| Formula | Symmetry | System | Method | Remark | Result |
|---|---|---|---|---|---|
| BaPt4Al4 | I4/m | (100) surface, 8.7 Å film | BEEF-vdW | - | work function 4.52 eV |
| YScCu2Ga2 | P-3m1 | Ti substituting for Sc, 1 in 6 | HISS | - | mean density of states in a window of roughly ±0.4 eV centred on EF 0.350 states/eV per atom |
| LaScZn2 (110) | P4/mmm, tetragonal | 4.9 Å film | AM05 | - | work function 2.47 eV |
| Ag2ZnSiO4 | Pc, monoclinic | Ru-for-Ag substitution (Ru_{Ag}) (site 2 of 2), 25% Ru | GGA-PBEsol | - | net magnetic moment of the simulation cell (spin only) 3 μ_B; maximum local spin moment 1.724 μ_B |
| LaZn3Ge | Fmm2, orthorhombic | - | WC | - | mean atomic volume 18.7 Å3/atom |
| SrAgP | P63/mmc, hexagonal | - | HSE | - | theoretical largest eigenvalue gap in the neighborhood of the Fermi level 0.986 eV; theoretical HOMO-LUMO energy gap ΔEHL 0.986 eV |
| Co3Si | - | film, in (100) orientation,, about 8 Å thick, with Ni for the outermost Co | r²SCAN | - | mean density of states in a window of roughly ±0.2 eV centred on EF 0.770 states/eV per atom; spin polarization near the Fermi level -56.50 %; maximum local spin moment 1.664 μ_B |
| Ga2BN2As | Imm2, orthorhombic | - | HSE | - | mean atomic volume 12.1 Å3/atom |
| Y2ScIn3Se6 | C2/m, monoclinic | - | HSE | - | E_f -1.43 eV/atom |
| copper germanium telluride | Fdd2, orthorhombic | neutral Cu vacancy (V_{Cu}) (site 2 of 3), 24-atom cell | HSE03 | - | mean density of states in a window of roughly ±0.4 eV centred on EF 0.260 states/eV per atom |
| CaGeP2O8 | C2/c, monoclinic | - | LC-ωPBE | - | theoretical largest eigenvalue gap in the neighborhood of the Fermi level 12.29 eV; theoretical HOMO-LUMO energy gap ΔEHL 12.29 eV |
| Ca3Cu2Al7 (100) | C2/m, monoclinic | 4.5 Å film | r²SCAN | - | E_surf 1.07 J m-2 |
| Mg4Ag5Zn | - | film, in (110) orientation,, about 9 Å thick | MVS | doubtful | mean density of states in a window of roughly ±0.2 eV centred on EF 0.341 states/eV per atom |
| Sr2MgZn4Si3 | P-4m2, tetragonal | neutral N interstitial (N_{i}), 30-atom cell, from the pure elements | LDA | doubtful: it includes the strain energy of another functional's geometry | ΔEf -1.06 eV |
| ScTlGeCl6 | - | film, in (11-20) orientation,, about 10 Å thick (on the ordered crystal's own axes), with Br for the outermost Cl | vdW-DF3-opt2 | - | VBM depth below vacuum 6.80 eV |
| YAuO2 (11-20) | R-3m, rhombohedral | 12.4 Å film | GGA-PBEsol | - | electron affinity (EA) 2.00 eV |
| La3PSe2 | Immm | (001) surface, 6.4 Å film | r²SCAN+SOC | - | theoretical electronic band gap 0.00 eV |
| Mn3Ni | P63/mmc, hexagonal | - | HSE | - | theoretical electronic band gap 0.00 eV |
| Ta8Nb3 | C2/m | (100) surface, 7.7 Å film | GGA-PBEsol | - | E_surf 2.90 J m-2 |
| Cd7HgSe7Te | Cm | - | r²SCAN | - | lattice parameter a 29.58 Å; lattice parameter b 4.383 Å; c-axis lattice parameter 7.582 Å |
| ScNiCu | Cmcm, orthorhombic | - | PET-OMat-S (machine-learned potential) | - | G_Hill 44.18 GPa; Young's modulus (Voigt–Reuss–Hill average) 117.2 GPa; νH 0.327; isotropic aggregate VP 5.228 km s⁻¹; polycrystalline shear wave velocity 2.654 km s⁻¹; θD from elastic constants 361.1 K |
| Ba4SrZn5 (101) | P4/mmm, tetragonal | 11.6 Å film | LDA | doubtful | mean density of states in a window of roughly ±0.2 eV centred on EF 0.763 states/eV per atom |
| Ti6NbVCo8 | I4/mmm | - | GGA-PBEsol | - | mean density of states in a window of roughly ±0.4 eV centred on EF 1.154 states/eV per atom; spin polarization near the Fermi level 12.65 %; maximum local spin moment 1.166 μ_B; excess enthalpy over a mechanical mixture of P4/mmm Ti3VCo4 and P4/mmm Ti3NbCo4 16.10 meV per atom |
| AgIn4 (110) | I4/m, tetragonal | 9.8 Å film | GGA-PBEsol | doubtful: the cells may differ in a second way, such as a distortion that only some of them made, so their differences needn't come from the stated change | work function 3.91 eV |
| Nb2CSi | P63/mmc | (11-20) surface, 8.0 Å film | HSE | - | mean density of states in a window of roughly ±0.2 eV centred on EF 0.346 states/eV per atom |
| InSiS3 | C2/m, monoclinic | - | rev-vdW-DF2 | - | me* 0.66 m_0 |
| Pd12CuIn3 | P4/mmm, tetragonal | Cd-for-Pd substitution (Cd_{Pd}) (site 1 of 5), 1 in 24 | LDA | - | mean density of states in a window of roughly ±0.4 eV centred on EF 0.736 states/eV per atom |
| Mo4SSe5Te2 | P1, triclinic | - | HSE | - | theoretical largest eigenvalue gap in the neighborhood of the Fermi level 1.082 eV; theoretical HOMO-LUMO energy gap ΔEHL 1.082 eV |
| HfTi2N | Cmmm | (100) surface, 11.4 Å film | HSE | doubtful: it includes the strain energy of another functional's geometry | E_surf 2.08 J m-2 |
| alpha-magnesium sesquicarbide | - | Ni-for-Mg substitution (Ni_{Mg}), 12.5% Ni | GGA-PBEsol | doubtful: the moment doesn't fit the electron count, so bands are partly filled on this k-mesh | net magnetic moment of the simulation cell (spin only) 1.549 μ_B; maximum local spin moment 0.862 μ_B |
| Y2Cu3Si | Pmm2, orthorhombic | Al-for-Si substitution (Al_{Si}), 1 in 4 | HSE | - | substitution energy E_sub 0.45 eV |
| Pd4P (001) | I41/a, tetragonal | 8.3 Å film | r²SCAN | - | mean NN distance 2.261 Å; extent of the slab's atomic coordinates along the surface normal 7.130 Å; shortest interatomic contact 2.217 Å |